Computed values

| compound | symmetry | system | theory | remark | result |
|---|---|---|---|---|---|
| Tl5Cl3Br2 | C2/m | - | HSE06 hybrid DFT | - | formation enthalpy -1.0 eV atom⁻¹ |
| CaPd2SiP | I4mm, no. 107 | - | r2SCAN meta-GGA | - | K_0 121 GPa |
| PdCuIn4 | I422, no. 97 | (100) facet, 9.9 Å film | EV93 | doubtful | density of electronic states g(E) within roughly 0.2 eV on either side of the Fermi level 0.435 states/eV per atom |
| Li4OsH6 | R-3c, no. 167 | rhodium incorporated on the osmium sublattice, 1 in 4 | PET-OMat-S (machine-learned potential) | - | energy of substitution 0.1 eV |
| ZrIr2Ni | P4/mmm | - | PET-OMat-S (machine-learned potential) | - | K_0 238 GPa |
| CaY2Te3 | P-3m1, no. 164 | neutral tellurium monovacancy (next to 6 Y), 24-atom cell | r2SCAN meta-GGA | - | average nearest-neighbor outward relaxation at the defect site -0.122 Å; maximum host-atom displacement 0.123 Å |
| ordered RbCl0.2I0.8 | Immm, no. 71 | (001) facet, 12.7 Å film | r2SCAN meta-GGA | - | electron affinity 1.2 eV |
| monoclinic wolframite scandium orthoniobate | - | germanium incorporated on the niobium sublattice, 1 in 8 | optB88-vdW | - | total spin moment per cell 0.999 μ_B; maximum atom-resolved spin moment 0.251 μ_B |